Computed values

Q: What does r2SCAN give for LuV2Al20 (Fd-3m, #227)?
A: The field gradient Vzz (Lu) is 0.00 ×10²¹ V/m², the field gradient Vzz (V) is -2.47 ×10²¹ V/m², the field gradient's asymmetry (V) is 0.00, the quadrupole coupling size (V) is 3.11 MHz and the highest NQR line (V) is 0.666 MHz.

Q: What does r2SCAN give for NaBaEuSi3O9 (P2_12_12_1, #19)?
A: The field gradient Vzz (Na) is -0.95 ×10²¹ V/m², the field gradient's asymmetry (Na) is 0.80, the quadrupole coupling size (Na) is 2.39 MHz, the highest NQR line (Na) is 1.32 MHz, the field gradient Vzz (Ba) is -7.76 ×10²¹ V/m² and the field gradient's asymmetry (Ba) is 0.65.

Task: estimate the r2SCAN+U+rVV10 result for Cu4Ge3SiO12 (Pmm2).
Answer: field gradient Vzz (Si) -2.32 ×10²¹ V/m² and field gradient's asymmetry (Si) 0.91

Q: What does r2SCAN give for MgAu3In (P21/m)?
A: The field gradient Vzz (Mg) is 1.24 ×10²¹ V/m², the field gradient's asymmetry (Mg) is 0.14, the quadrupole coupling size (Mg) is 5.98 MHz, the highest NQR line (Mg) is 1.79 MHz, the field gradient Vzz (In) is -4.71 ×10²¹ V/m² and the field gradient's asymmetry (In) is 0.56.

Q: What does r2SCAN give for MgGa2SiN4 (I-42m, #121)?
A: The field gradient Vzz (Mg) is 1.88 ×10²¹ V/m², the field gradient's asymmetry (Mg) is 0.00, the quadrupole coupling size (Mg) is 9.05 MHz, the highest NQR line (Mg) is 2.71 MHz, the field gradient Vzz (Ga) is 1.06 ×10²¹ V/m² and the field gradient's asymmetry (Ga) is 0.00.

Q: What does r2SCAN give for V3GeC (Cmcm, #63)?
A: The field gradient Vzz (Ge) is 5.60 ×10²¹ V/m², the field gradient's asymmetry (Ge) is 0.82, the quadrupole coupling size (Ge) is 26.6 MHz, the highest NQR line (Ge) is 4.17 MHz, the field gradient Vzz (C) is -0.40 ×10²¹ V/m² and the field gradient's asymmetry (C) is 0.48.

Task: estimate the r2SCAN result for BaIrF6 (R-3m, #166).
Answer: field gradient Vzz (Ba) -4.61 ×10²¹ V/m², field gradient's asymmetry (Ba) 0.54, quadrupole coupling size (Ba) 26.3 MHz, highest NQR line (Ba) 13.8 MHz, field gradient Vzz (F) 17.4 ×10²¹ V/m² and field gradient's asymmetry (F) 0.22

Q: What does r2SCAN+rVV10 give for CsTlTcCl6 (P-31c, #163)?
A: The field gradient Vzz (Cs) is 4.62 ×10²¹ V/m², the field gradient's asymmetry (Cs) is 0.01, the quadrupole coupling size (Cs) is 0.383 MHz, the highest NQR line (Cs) is 0.082 MHz, the field gradient Vzz (Tl) is 8.42 ×10²¹ V/m² and the field gradient's asymmetry (Tl) is 0.05.

Q: What does r2SCAN+U give for RbCaCeBr6 (P-31c, #163)?
A: The field gradient Vzz (Rb) is -0.31 ×10²¹ V/m², the field gradient's asymmetry (Rb) is 0.00, the quadrupole coupling size (Rb) is 0.993 MHz, the highest NQR line (Rb) is 0.497 MHz, the field gradient Vzz (Ca) is 0.009 ×10²¹ V/m² and the field gradient's asymmetry (Ca) is 0.00.

Q: What does r2SCAN+U give for Cs2Cu2IrO6 (R-3m, #166)?
A: The field gradient Vzz (Cs) is 2.33 ×10²¹ V/m², the field gradient's asymmetry (Cs) is 0.00, the quadrupole coupling size (Cs) is 0.194 MHz, the highest NQR line (Cs) is 0.041 MHz, the field gradient Vzz (Cu) is 4.24 ×10²¹ V/m² and the field gradient's asymmetry (Cu) is 0.00.

Task: estimate the r2SCAN result for ScNi2Ge2 (P4/nmm, #129).
Answer: field gradient Vzz (Sc) 1.49 ×10²¹ V/m², field gradient's asymmetry (Sc) 0.00, quadrupole coupling size (Sc) 7.93 MHz and highest NQR line (Sc) 1.70 MHz

Task: estimate the r2SCAN result for Zr2CoPTe (P6_3/mmc, #194).
Answer: field gradient Vzz (Zr) -0.99 ×10²¹ V/m², field gradient's asymmetry (Zr) 0.00, quadrupole coupling size (Zr) 4.23 MHz, highest NQR line (Zr) 1.27 MHz, field gradient Vzz (Co) -0.70 ×10²¹ V/m² and field gradient's asymmetry (Co) 0.00